Simulation summary

the gas-phase dissociative electron attachment e⁻ + AlMe2I → AlMeI + CH3⁻ by PBE0-D3(BJ)//ωB97X-D3(BJ) (remark: not checked against measurements) -> thermochemical threshold energy at 0 K 3.41 eV